C$_{13}$H$_{11}$Br$_2$N$_2$Sb (space group Cm, monoclinic), +1.6% (001) biaxial strain | r2SCAN meta-GGA | maximum first-shell Br–neighbour separation r$_{max}$ 2.997 Å
HfPdAgAl (space group P-42m, tetragonal) | r2SCAN meta-GGA | mass per unit volume 10.29 g cm⁻³ | mean nearest-neighbour distance 2.786 Å | lattice parameter a 6.379 Å | c-axis lattice parameter 6.656 Å
Mn4Fe8NiPt (space group C2) | MACE-MPA-0 (machine-learned potential) | lowest ω$_{opt}$(Γ) (< 0 if imaginary) 60.06 cm^-1
SrAl$_2$S$_4$ (space group I422, tetragonal) | DFT (PBEsol) | conduction-band effective mass 0.45 m_0
La$_2$Ir$_3$NiP$_4$ (space group P-4m2, tetragonal) | PBEsol+DMFT | computed electronic band gap 0.00 eV
KBaTa$_2$O$_6$ (space group Fm-3m, cubic) | MS2 | atomic volume 13.2 Å3/atom
HgS (space group R3m) | r2SCAN meta-GGA | isotropic shear modulus μ (Hill approximation) 14.53 GPa | Young's modulus (Voigt–Reuss–Hill average) 40.25 GPa | elastic constant C$_{11}$ 79.59 GPa | elastic constant C$_{12}$ 51.50 GPa | elastic constant C$_{13}$ 43.21 GPa | elastic constant C$_{33}$ 89.53 GPa
Al$_3$Cu$_3$SeS$_5$ (space group P31m, trigonal) | r2SCAN meta-GGA | conduction-band effective mass 0.31 m_0
Sn$_6$H$_{12}$N$_3$OP (space group R3m, rhombohedral) | MACE-MPA-0+D3(BJ) (machine-learned potential) (remark: without LO-TO splitting) | maximum zone-center phonon frequency (no LO-TO splitting) 1862 cm^-1
TiMoS$_2$Se$_2$ (space group P3m1, trigonal), -1.5% uniaxial strain parallel to [11-20] | r2SCAN+D3(BJ) | avg. transverse strain ε$_T$ 0.334 %
CaCu$_2$ZnO$_4$ (space group Pmmm, orthorhombic) | rev-vdW-DF2 | density of states N(E) averaged over approximately E$_F$ ± 0.2 eV 0.464 states/eV per atom
W$_4$BC (space group P2/c, monoclinic) | r2SCAN meta-GGA | lattice parameter a 4.724 Å | b-axis length 6.122 Å | c-axis lattice parameter 5.294 Å | mass per unit volume 16.45 g cm⁻³ | mean nearest-neighbour distance 2.123 Å | cell angle beta (conventional cell) 90.03 °
Ru$_3$AgCu$_4$ (space group P2/m, monoclinic), constrained to the Co$_3$AgCu$_4$ lattice | DFT (PBEsol) | mean nearest-neighbour distance 2.478 Å | average Ru-site bond length (12 nearest neighbors) 2.564 Å
FeMnSe$_3$ (space group Cmc2$_1$, orthorhombic) | SevenNet-l3i5 (machine-learned potential) | E$_f$ -0.34 eV atom⁻¹
MnFeIr$_2$Co$_2$Ga$_2$ (space group P-4m2, tetragonal) | PET-OMat-S (machine-learned potential) | elastic constant C$_{44}$ 114.7 GPa | Poisson's ratio ν$_H$ in the Hill approximation 0.336 | polycrystalline longitudinal sound velocity 4.837 km s⁻¹ | speed of sound (shear waves, polycrystal) 2.406 km s⁻¹ | Debye temperature from elastic constants 342.0 K
PbMn$_2$F$_6$ (space group P-31m, trigonal), AFM stacking of FM (0001) layers | HSE06 hybrid DFT | magnetic moment per atom 0.00 μB/atom
CoPt$_2$Ni$_9$ (space group P4/mmm, tetragonal), +0.8% uniaxial strain parallel to [100] | DFT (PBEsol) | magnetic moment per atom 0.68 μB/atom
Pt$_5$Pd (space group P4/mmm, tetragonal) | HSE06 hybrid DFT | density of states N(E) averaged over approximately E$_F$ ± 0.2 eV 1.250 states/eV per atom
TiNi2Al (space group Fm-3m), +1.6% biaxial strain in the (001) plane, other dimensions held | MACE-MPA-0 (machine-learned potential) | elastic strain energy 6.309 meV/atom | average in-plane stress (tensile positive) 4.764 GPa
Cd$_2$GePbP$_4$ (space group I-4, tetragonal) | HSE06 hybrid DFT | computed lowest direct bandgap 0.849 eV
TaNb$_2$W$_5$ (space group Amm2, orthorhombic) | PET-MAD-S 1.6 (machine-learned potential) | atomic volume 16.7 Å3/atom
Cd5Mg3S7Te (space group Cm) | CAM-B3LYP | computed electronic band gap 5.03 eV
Zr$_4$Se$_2$TeS$_5$ (space group Cm, monoclinic) | r2SCAN+rVV10 | computed lowest direct bandgap 0.576 eV
TaAsS (space group Immm) | r2SCAN meta-GGA | mass per unit volume 9.070 g cm⁻³ | mean nearest-neighbour distance 2.537 Å | lattice parameter a 3.560 Å | b-axis length 5.024 Å | c-axis lattice parameter 11.79 Å | average S-site bond length (4 nearest neighbors) 2.647 Å
BaRhSi (space group P2$_1$3, cubic) | optB88-vdW | density of states N(E) averaged over approximately E$_F$ ± 0.4 eV 0.704 states/eV per atom
davemaoite (CaSiO$_3$) (space group Pm-3m, cubic), external pressure of 9 GPa | r2SCAN meta-GGA | conduction-band effective mass 0.40 m_0
Cu2Bi2O2SSe (space group P4mm) | MACE-MPA-0+D3(BJ) (machine-learned potential) | lowest ω$_{opt}$(Γ) (< 0 if imaginary) 54.33 cm^-1
MgTaBi (space group P4/nmm, tetragonal) | LAK | density of states N(E) averaged over approximately E$_F$ ± 0.2 eV 0.586 states/eV per atom
POI$_3$ (space group Pmn2$_1$, orthorhombic), uniaxial [001] strain of +1.5%, laterally clamped | PBEsol+D3 (remark: doubtful: it relaxed to a cell whose proportions differ from the given one's by over 8%) | computed electronic band gap 1.47 eV
Ti$_2$MoCoIr$_2$Si$_3$ (space group Amm2, orthorhombic) | r2SCAN-L | density of states N(E) averaged over approximately E$_F$ ± 0.2 eV 0.712 states/eV per atom
In$_2$AgAu$_3$Sn$_3$ (space group P3m1, trigonal) | rev-vdW-DF2 (remark: doubtful: it includes the strain energy of another functional's geometry) | E$_f$ -0.11 eV atom⁻¹
Zr8V (space group I4/mmm) | DFT (PBEsol) (remark: not the ground state; doubtful; without LO-TO splitting) | maximum zone-center phonon frequency (no LO-TO splitting) 182 cm^-1